Calculated properties

PET-OMat-S (machine-learned potential) predicts that Ga1 In1 N3 Sc1 [No. 9] has a volume of 14 Å³ per atom.

DFT-PBEsol gives Cu1 P1 Zr3 [No. 63] a volume of 19 Å³ per atom.